Computed values

An inhibitor layer of aniline (bound by aniline → C6H6N* + ½ H2) on clean (110) surface of copper (slab cell with a surface area of 1.08 nm²) was studied in RPBE//r2SCAN+rVV10 (remark: r2SCAN+rVV10 missed its lab check on layers' densities and losses), where its ΔE_rxn per added molecule, 0 → 0.9 nm⁻² equals 0.63 eV, its ΔE_rxn per added molecule, 0.9 → 1.9 nm⁻² equals 1.08 eV, its ΔE_rxn per added molecule, 1.9 → 2.8 nm⁻² equals -0.17 eV, its ΔE_rxn per added molecule, 2.8 → 3.7 nm⁻² equals 0.50 eV and its ΔE_rxn per added molecule, 3.7 → 4.6 nm⁻² equals 1.89 eV.

An inhibitor layer of benzotriazole (bound by benzotriazole → C6H5N3*) on clean (110) surface of tungsten (slab cell with a surface area of 1.48 nm²) was studied in optB88-vdW//r2SCAN+rVV10 (remark: r2SCAN+rVV10 missed its lab check on layers' densities and losses; sensitive to the site), where its ΔE_rxn per added molecule, 0 → 0.7 nm⁻² equals -5.25 eV, its ΔE_rxn per added molecule, 0.7 → 1.3 nm⁻² equals -5.41 eV, its ΔE_rxn per added molecule, 1.3 → 2 nm⁻² equals -4.43 eV and its ΔE_rxn per added molecule, 2 → 2.7 nm⁻² equals -3.11 eV.

Within optB88-vdW//r2SCAN+rVV10, an inhibitor layer of aniline (bound by aniline + OH* → C6H6N* + H2O) on amorphous Ta2O5 with 4.7×10¹⁴ OH/cm² (slab cell with a surface area of 1.27 nm²) (remark: r2SCAN+rVV10 missed its lab check on layers' densities and losses; one patch of a glass that a learned potential made; the slab has a lower form) is found to have a ΔE_rxn per added molecule, 0 → 0.8 nm⁻² of -0.04 eV, a ΔE_rxn per added molecule, 0.8 → 1.6 nm⁻² of -0.04 eV, a ΔE_rxn per added molecule, 1.6 → 2.4 nm⁻² of -0.04 eV and a ΔE_rxn per added molecule, 2.4 → 3.1 nm⁻² of -0.11 eV.

An ordered monolayer of the thiol C11H24S (R-SH → RS* + H*, R = undecyl, H* on a surface anion) on bare m-ZrO2(-111) surface was studied in optB88-vdW on rev-vdW-DF2 geometries (remark: not checked against measurements; a small difference, which magnifies errors; at one density or more, protons moved, so the layer isn't quite the equation's product), where its ΔE per added molecule (2.25 → 4.51 molecules/nm², ΔE < 0 favorable) equals -2.1 eV.

Within ωB97M-V//r2SCAN+rVV10, an inhibitor layer of methanesulfonic acid (bound by MeSO3H + OH* → CH3SO3* + H2O) on amorphous Al2O3 with 7.2 OH per nm² (1.11 nm² cell) (remark: r2SCAN+rVV10 missed its lab check on layers' densities and losses; one patch of a glass that a learned potential made; the slab has a lower form) is found to have a ΔE_rxn per added molecule, 0 → 0.9 nm⁻² of -1.51 eV, a ΔE_rxn per added molecule, 0.9 → 1.8 nm⁻² of -1.25 eV, a ΔE_rxn per added molecule, 1.8 → 2.7 nm⁻² of -0.76 eV, a ΔE_rxn per added molecule, 2.7 → 3.6 nm⁻² of -0.83 eV and a ΔE_rxn per added molecule, 3.6 → 4.5 nm⁻² of 0.04 eV.

Within optB88-vdW//r2SCAN+rVV10, an inhibitor layer of isopropanol (bound by iPrOH → C3H7O* + ½ H2) on clean (110) surface of molybdenum (slab cell with a surface area of 1.54 nm²) (remark: r2SCAN+rVV10 missed its lab check on layers' densities and losses; the full layer's count is a toss-up) is found to have a ΔE_rxn per added molecule, 3.3 → 3.9 nm⁻² of -1.65 eV and a ΔE_rxn per added molecule, 3.9 → 4.6 nm⁻² of -0.75 eV.

An inhibitor layer of 3-hexyne (bound by hexyne + H* → C6H11*) on Si(100)-(2×1):H with one H per dimer atom (slab cell with a surface area of 1.18 nm²) was studied in rev-vdW-DF2//r2SCAN+rVV10 (remark: r2SCAN+rVV10 missed its lab check on layers' densities and losses; this layer may not form), where its ΔE_rxn per added molecule, 0 → 0.8 nm⁻² equals -2.04 eV, its ΔE_rxn per added molecule, 0.8 → 1.7 nm⁻² equals -2.15 eV, its ΔE_rxn per added molecule, 1.7 → 2.5 nm⁻² equals -2.10 eV, its ΔE_rxn per added molecule, 2.5 → 3.4 nm⁻² equals -1.73 eV and its ΔE_rxn per added molecule, 3.4 → 4.2 nm⁻² equals -0.22 eV.

Within BEEF-vdW on rev-vdW-DF2 geometries, an ordered monolayer of the alcohol C8H18O (R-OH → RO* + H*, R = octyl, H* on a surface anion) on clean TiO2 anatase (101) (remark: not checked against measurements; a small difference, which magnifies errors; at one density or more, protons moved, so the layer isn't quite the equation's product) is found to have a ΔE per added molecule (2.58 → 3.45 molecules/nm², ΔE < 0 favorable) of -0.9 eV and a ΔE per added molecule (3.45 → 5.17 molecules/nm², ΔE < 0 favorable) of -1.0 eV.